DFT results

formula; space group; case; functional; remark; DOS spin polarization near EF [%]; net magnetic moment of the simulation cell (spin only) [μ_B]; maximum atom-resolved spin moment [μ_B]
Mn2Al5; R-3m; neutral Al vacancy (11-fold site), calculated in a cell of 28 atoms; MGGAC; doubtful; -52.42; 18.43; 2.840